{"compound": "Zr3Ga3Al", "system": "film, in (100) orientation,, about 10 Å thick (on the ordered crystal's own axes), with In for the outermost Al", "method": "DFT-PBEsol", "WF [eV]": 3.9}
{"compound": "BaMgZn2", "space_group": "R-3m", "system": "silver dopant on a magnesium site (AgMg), 12.5% Ag", "method": "vdW-DF-C09", "mean density of states in a window of roughly ±0.4 eV centred on EF [states/eV per atom]": 0.658}
{"compound": "EuPdGe3", "space_group": "I4mm", "system": "(100)-oriented surface, 8.9 Å film", "method": "HISS", "remark": "doubtful", "spin polarization around the Fermi energy [%]": 3.84}
{"compound": "YAgSe2", "space_group": "P2/m", "method": "DFT-PBEsol", "conduction-band effective mass [m_0]": 0.42}
{"compound": "LaRuIn4", "system": "film, in (001) orientation,, about 15 Å thick (on the ordered crystal's own axes), with Ga for the outermost In", "method": "DFT-HSE06", "remark": "doubtful: the average over energy may be far from the value at the Fermi level itself, and can even change the other way", "mean density of states in a window of roughly ±0.2 eV centred on EF [states/eV per atom]": 0.358}
{"compound": "InVO4", "space_group": "Cmcm", "system": "Ir substituting for In, 1 in 6", "method": "DFT-r2SCAN", "calculated widest DOS gap near the Fermi level EF [eV]": 1.838, "calculated E_LUMO − E_HOMO [eV]": 1.838}
{"compound": "Ga2AlPAs2", "space_group": "C2", "method": "AM05", "calculated widest DOS gap near the Fermi level EF [eV]": 1.268, "calculated E_LUMO − E_HOMO [eV]": 1.268}
{"compound": "Fe3In", "space_group": "P63/mmc", "system": "(10-10)-oriented surface, 9.3 Å film", "method": "DFT-r2SCAN", "remark": "doubtful: two programs disagree under PBEsol", "shortest interatomic distance d_min [Å]": 2.377}
{"compound": "RuCoCu", "system": "film, in (10-10) orientation,, about 9 Å thick, with Pd for the outermost Cu", "method": "HISS", "mean density of states in a window of roughly ±0.2 eV centred on EF [states/eV per atom]": 0.317, "spin polarization around the Fermi energy [%]": -17.36, "maximum atom-resolved spin moment [Bohr magnetons]": 2.349}
{"compound": "Cd8ZrTi3O16", "space_group": "P2", "method": "DFT-HSE06", "strong optical absorption onset E_onset at 10 μm⁻¹ [eV]": 4.236, "reflectivity R(λ = 589 nm) [%]": 13.25, "index of refraction n for 589 nm light": 2.145, "k (589 nm)": 0.000, "index of refraction n for 193 nm light": 2.066, "k (193 nm)": 0.976}
{"compound": "Zn4Se3Te", "space_group": "I-42m", "method": "DFT-HSE06", "calculated band gap [eV]": 2.2}
{"compound": "Ir7Si", "space_group": "Fm-3m", "method": "optB88-vdW", "mean density of states in a window of roughly ±0.4 eV centred on EF [states/eV per atom]": 0.826}
{"compound": "Y2Rh3Ge", "space_group": "R-3m", "method": "BEEF-vdW", "mean density of states in a window of roughly ±0.4 eV centred on EF [states/eV per atom]": 0.533}
{"compound": "Ge11Si5", "space_group": "P1", "system": "carbon dopant on a germanium site (CGe) (site 1 of 11), 1 in 44", "method": "PET-OMat-S (machine-learned potential)", "substitution energy E_sub [eV]": 1.9}
{"compound": "VMoAs4", "space_group": "Cm", "system": "(010)-oriented surface, 8.2 Å film", "method": "DFT (LDA)", "WF [eV]": 4.8}
{"compound": "Pd2Co8Ni", "space_group": "C2/m", "method": "DFT-r2SCAN", "heat of formation [eV atom⁻¹]": 0.0}
{"compound": "YScInN3", "space_group": "P4/nmm", "system": "(100)-oriented surface, 8.3 Å film", "method": "DFT-PBEsol", "γ_surf [J/m2]": 2.2}
{"compound": "ZnSnPSb", "space_group": "Cc", "system": "(010)-oriented surface, 4.2 Å film", "method": "DFT-HSE06", "γ_surf [J/m2]": 0.5}
{"compound": "CoPTe", "space_group": "P213", "method": "r2SCAN+rVV10", "remark": "doubtful: it includes the strain energy of another functional's geometry", "heat of formation [eV atom⁻¹]": -0.3}
{"compound": "Zr4NiS8", "space_group": "C2/m", "system": "neutral sulfur vacancy (VS) (site 3 of 3), 26-atom cell", "method": "DFT-r2SCAN", "mean density of states in a window of roughly ±0.4 eV centred on EF [states/eV per atom]": 0.402}
{"compound": "Ba2TiSnO6", "space_group": "Amm2", "system": "neutral tin self-interstitial (Sn_i), 30-atom cell, from the pure elements", "method": "DFT-PBEsol", "energy of formation [eV]": 8.9}
{"compound": "Ta3Cr2Mn", "space_group": "Cmmm", "method": "DFT-r2SCAN", "mean density of states in a window of roughly ±0.4 eV centred on EF [states/eV per atom]": 0.810, "Cr5Mn–Ta5Mn mixing energy (Cmmm endmembers as reference) [meV atom⁻¹]": -125.2}
{"compound": "WTiMo2S8", "space_group": "Imm2", "system": "neutral titanium on the molybdenum site (TiMo), 24-atom cell, from the pure elements", "method": "r2SCAN+D3(BJ)", "energy of formation [eV]": -0.4}
{"compound": "Al5PSb4", "space_group": "R3m", "system": "(11-20)-oriented surface, 6.4 Å film", "method": "N12", "valence band maximum below the vacuum level [eV]": 4.8}
{"compound": "MgNiIn", "space_group": "Pnma", "system": "(010) surface, 6.4 Å film", "method": "rev-vdW-DF2", "remark": "doubtful: it includes the strain energy of another functional's geometry", "γ_surf [J/m2]": 1.1}
{"compound": "Na2InGaSe4", "space_group": "I-4", "system": "(100)-oriented surface, 10.1 Å film", "method": "HSEsol", "calculated band gap [eV]": 2.4}
{"compound": "chalcopyrite CuGaSe2", "system": "molybdenum dopant on a gallium site (MoGa), 1 in 8", "method": "PBEsol+DMFT", "largest screened d-shell local moment in the paramagnetic phase [Bohr magnetons]": 1.060, "largest unscreened (instantaneous) d-shell local moment [Bohr magnetons]": 1.821}
{"compound": "zircon-type ZrSiO4", "system": "silver dopant on a silicon site (AgSi), 1 in 6", "method": "B3PW91", "calculated widest DOS gap near the Fermi level EF [eV]": 3.132, "calculated E_LUMO − E_HOMO [eV]": 2.155, "total spin magnetic moment of the cell [Bohr magnetons]": 1, "maximum atom-resolved spin moment [Bohr magnetons]": 0.349, "lab value": "undoped ZrSiO4 (body-centred tetragonal, I41/amd): band gap = 6.5 eV (approximate)"}
{"compound": "V2TiMoS8", "space_group": "Pmm2", "system": "phosphorus dopant on a sulfur site (P_S) (next to 2 Mo and 1 V), 6.25% P", "method": "rVV10", "remark": "doubtful: the cells may be in different spin or electronic states, so their differences needn't come from the stated change", "spin polarization around the Fermi energy [%]": 20.15, "total spin magnetic moment of the cell [Bohr magnetons]": 1.692}
{"compound": "Ta3W2Mo", "space_group": "P3m1", "system": "(11-20) surface, 4.6 Å film", "method": "DFT-r2SCAN", "γ_surf [J/m2]": 3.0}
{"compound": "Sc3SnO", "space_group": "P4/mbm", "method": "SevenNet-l3i5 (machine-learned potential)", "remark": "doubtful", "mean atomic volume [Å³ per atom]": 17}
{"compound": "SrPdSi3", "space_group": "I4mm", "system": "Sn substituting for Si (5-fold site), 1 in 27", "method": "r2SCAN+SOC", "remark": "doubtful: it includes the strain energy of another functional's geometry", "substitution energy E_sub [eV]": 0.2}